First-principles data

r2SCAN on HSE06 geometries gives a nearest-neighbor B_C–Al_Si pair in 4H-silicon carbide (4H polytype, charge +1, spin 1/2, on the hexagonal site of Si and the quasi-cubic site of C, about Cs symmetry, nucleus: C with 3 Si at 1.86 to 1.89 Å and 1 Al at 1.93 Å, 3.38 Å from the atom with the most spin, mean of 2 alike) (remark: this charge is never the stable one; probably depends on the cell's size; a mean over unlike nuclei or directions; in a test radical the isotropic part was over 25% off the all-electron value) a ¹³C isotropic hyperfine parameter a_iso of 3.86 MHz and an axial component b of the carbon-13 hyperfine tensor (A∥ = a + 2b) of 3.19 MHz.